DFT results

HSE06 run on ordered Hf0.5Zr0.5O2 (Cmmm, no. 65), Cr-for-Zr substitution (CrZr) (remark: a charge may not be stable; this method missed its lab check) finished: most positive stable charge = 2 e
r²SCAN+rVV10 run on a shorted capacitor of polar (Pca21) Hf0.5Zr0.5O2 (001) between RuAl(110) electrodes, 8 cation planes thick, ordered alloy, CsCl-type RuAl strained to fit the film, abrupt single-domain model, polarization counted from cubic fluorite, with 1/2 O added for each outermost cation at its top interface, at the top electrode (remark: this method missed its lab check; includes any change in the interface's bonding) finished: electron barrier with polarization pointing away from the electrode minus that with it pointing toward the electrode = 0.02 eV, effective screening length of the electrodes = 0.001 angstrom
r2SCAN run on amorphous In-Ga oxide (In:Ga = 1:1), O atom (bonded to 3 In and 1 Ga; 3.97 Å from the defect) at an O vacancy (charge +2; the missing O was bonded to 2 In and 1 Ga; nearest metals In at 2.1 Å, In at 2.7 Å, Ga at 3.0 Å, Ga at 3.0 Å and Ga at 3.2 Å) (remark: not checked against measurements; a learned potential made the glass; includes a lasting rearrangement of the glass; without the cell's charged background, about 0.2 eV higher per unit of positive charge; with the core hole its sign may differ) finished: initial-state O 1s core-level binding energy shift relative to the O average in the defect-free film = 0.17 eV, initial-state O 1s core-level binding energy shift relative to the same atom in the defect-free structure = -0.10 eV
HSE06 run on 4H-silicon carbide, F-for-C substitution paired with a Be-for-Si substitution (FC–BeSi), 4H polytype, charge 0, spin 1/2, on the hexagonal site of Si and the quasi-cubic site of C, about C1 symmetry, nucleus: Si with 3 C at 1.83 to 1.85 Å and 1 F at 1.85 Å, 3.45 Å from the atom with the most spin (remark: this charge is never the stable one; the isotropic part lacks core polarization) finished: ²⁹Si isotropic hyperfine coupling constant = -6.69 MHz, A_dip(²⁹Si) (A∥ = A_iso + 2A_dip) = -5.26 MHz
TASK run on an N vacancy with added F near the interface of h-BN on monolayer WSe2, 1.9 Å into the h-BN from interface 1 (remark: one site in one model; shallow levels aren't counted; includes a wider rearrangement of the stack; its depth differs with its charge) finished: equilibrium defect charge for any Fermi-level position within the band gap of monolayer WSe2 = 0.00 e
LDA run on polar orthorhombic (Pca21) HfO2 with N on 3.12% of the anion sites and compensating vacancies on 1.56% of the O sites, (001) film at -2% biaxial strain, Hf32O61N2 cell (remark: not checked against measurements) finished: calculated energy gap (counting any defect levels) = 3.39 eV
harmonic transition-state theory on rev-vdW-DF2 run on the reaction Al(CH3CH(CH2)CH3)(N(CH3)2)* → Al(CH3CH(CH2)CH3)* + N(CH3)2* on Al-terminated D023-ZrAl3(110) (remark: this method missed its lab check on barriers) finished: log10 kf(200 °C) in s⁻¹ = 5.9, log10 kf(300 °C) in s⁻¹ = 7.2, log10 kf(400 °C) in s⁻¹ = 8.2, log10(k_rev/s⁻¹) at 300 °C, per site at unit coverages = 6.6
r2SCAN run on amorphous form of InGaZnO4, In atom (bonded to 6 O; 3.58 Å from the defect) at an O vacancy with one H 2.1 Å away (charge -1; as H on metal; the missing O was bonded to 1 Ga and 2 Zn; the metals nearest to the vacant site are Zn at 1.4 Å, Ga at 1.6 Å, Zn at 2.8 Å, Zn at 3.4 Å and Zn at 3.6 Å) (remark: such values missed their lab check, which had only other elements; a learned potential made the glass; metals trap two of the electrons, and in HSE06 such forms are almost never as stable as charge +1) finished: ¹¹⁵In C_Q = 188 MHz, EFG asymmetry parameter η = 0.75
PBEsol run on polar orthorhombic (Pca21) Hf0.5Zr0.5O2 with Ba on 3.12% of the cation sites and compensating vacancies on 1.56% of the O sites, coherent with the (001) plane of the polar phase at -3% biaxial strain, in its own most stable orientation, one SQS supercell (Zr16Hf15BaO63) (remark: not checked against measurements) finished: shortest cell edge in the pseudocubic setting = 4.886 angstrom, intermediate-length cell edge in the pseudocubic setting = 5.104 angstrom, longest cell edge in the pseudocubic setting = 5.318 angstrom
DD-PBE0 on HSE06 geometries run on alpha-quartz silicon dioxide (P3_221, no. 154), Mg-for-Si substitution paired with a Hf-for-Si substitution (MgSi–HfSi), q = -1, S = 1/2, approximately C1 symmetry (remark: HSE06, which gave the structure, may spread the hole too far) finished: total net spin on hafnium atoms = 0.00 electrons, total net spin on magnesium atoms = -0.01 electrons, total net spin on oxygen atoms = 1.01 electrons, total net spin on silicon atoms = 0.00 electrons
LC-ωPBE-D3(BJ)/SMD//B3LYP-D4 run on wet-etch reaction in which aqueous HF2⁻ breaks the Ge-Ge bond of germanium modeled as a GeH2(GeH3)-GeH3 cluster, with 4 extra water molecules treated explicitly, 1 mol L⁻¹ etchant, direct pathway involving no adduct (remark: this method missed its lab check) finished: G_rel of the reactant complex (RC) at 25 °C, with the infinitely separated reactants set to zero = 21.3 kJ/mol, ΔG of the intermediate vs. separated reactants (bond broken, new group bound to the center, 25 °C) = 160.6 kJ/mol
rev-vdW-DF2 with HSE06 band edges run on tetragonal ordered Ga0.5Al0.5Sb (P-4m2, no. 115), Ru-for-Ga substitution (RuGa), ordered compound, μi set to the pure elements (remark: not checked against measurements) finished: ΔHf (EF = E_VBM + Eg/2) = 2.27 eV, q minimizing the formation energy E_f(q) at EF = Eg/2 above the VBM = 1 e
r²SCAN with semicore states run on amorphous indium-zinc oxide (1:5 In:Zn), O atom (bonded to 3 In and 1 Zn at 2.18 to 2.24 Å), no defects, quench #3 (remark: such values missed their lab check; a learned potential made the glass) finished: ¹⁷O C_Q = -1.18 MHz
HSE06 on r²SCAN geometries run on amorphous indium-zinc oxide (2:1 In:Zn), In atom (bonded to 5 O; 3.89 Å from the defect) at interstitial H (charge -1; as H on metal; nearest metals In at 1.9 Å, In at 2.0 Å, Zn at 2.9 Å, In at 3.1 Å and In at 3.1 Å) (remark: such values missed their lab check, which had only other elements; a learned potential made the glass; usually not the lowest form at this charge) finished: ¹¹⁵In C_Q = 253 MHz
PBEsol on r²SCAN geometries run on hexagonal tantalum diboride (P6/mmm, no. 191), vacancy-mediated migration of Mo, substitutional on the Ta site, paired with V_Ta (remark: not checked against measurements) finished: solute–vacancy binding enthalpy at 0 K (positive when the pair is bound) = 0.07 eV
HSE06 run on Mg-doped tetragonal (P42/nmc) Hf0.25Zr0.75O2 with Mg on 3.12% of cation sites and compensating vacancies on 1.56% of O sites, 0 GPa, Zr24Hf7MgO63 quasirandom supercell, single configuration (remark: not checked against measurements) finished: calculated energy gap (counting any defect levels) = 5.73 eV